DFT results

We ran DD-PBE0 on HSE06 geometries on a Mn–O defect pair (Mn_Ga–O_N) in GaN (charge +1, spin 2, about Cs symmetry, nucleus: Ga with 4 N at 1.94 to 1.95 Å, 3.11 Å from the atom with the most spin, mean of 2 alike) (remark: the isotropic part lacks core polarization) and found that its isotropic ⁶⁹Ga hyperfine coupling a is 14.4 MHz and its axial ⁶⁹Ga hyperfine coupling b (A∥ = a + 2b) is 1.08 MHz.